First-principles data

1. Ta3GaC2 (space group P63/mmc): DFT-r2SCAN net magnetic moment 0.00 μB per atom
2. Mn3NiP2 (space group Pmc21, orthorhombic): DFT-r2SCAN net magnetic moment 0.83 μB per atom
3. CdCr2Se3S (space group Imm2, orthorhombic): DFT-r2SCAN net magnetic moment 0.86 μB per atom
4. Ti4SiN2 (space group Cmcm): DFT-r2SCAN net magnetic moment 0.00 μB per atom
5. NdTb3Zn2 (space group P21/m, monoclinic): DFT-r2SCAN (remark: 4f moments left out) net magnetic moment 0.00 μB per atom
6. CuNiSe2 (space group P-1, triclinic): DFT-r2SCAN net magnetic moment 0.00 μB per atom
7. LuIn (space group P4/mmm, tetragonal): DFT-r2SCAN net magnetic moment 0.00 μB per atom
8. NaSrP3O9 (space group P-1, triclinic): r2SCAN+rVV10 net magnetic moment 0.00 μB per atom
9. TiCoBi (space group F-43m, cubic): DFT-r2SCAN net magnetic moment 0.00 μB per atom
10. V5Cr (space group Cmmm, orthorhombic): DFT-r2SCAN net magnetic moment 0.20 μB per atom
11. hexagonal HoPdAl: DFT-r2SCAN (remark: 4f moments left out) net magnetic moment 0.00 μB per atom
12. MoF3 (space group R-3c, rhombohedral): r2SCAN+U net magnetic moment 0.00 μB per atom
13. sanmartinite (ZnWO4): DFT-r2SCAN net magnetic moment 0.00 μB per atom
14. Y4Pd3Pb4 (space group R3, rhombohedral): DFT-r2SCAN net magnetic moment 0.00 μB per atom
15. Y4GaS2 (space group Cmcm): DFT-r2SCAN net magnetic moment 0.03 μB per atom
16. C15 CaPt2 (space group Fd-3m, cubic): DFT-r2SCAN net magnetic moment 0.00 μB per atom